{"formula": "Fe₃Ni₂Pd₃", "sg": "Cmmm, orthorhombic", "xc": "GGA-PBEsol", "D(E) averaged from about 0.4 eV below to about 0.4 eV above EF [states/eV per atom]": 0.842, "electron spin polarization in an energy window around EF [%]": -55.93, "largest atomic spin magnetic moment [Bohr magnetons]": 2.932, "MAE (positive for easy axis) [meV/atom]": 0.003, "K_MCA (> 0 for an easy axis) [MJ/m³]": 0.040, "orbital moment m_orb of the most strongly magnetic element [Bohr magnetons]": 0.056}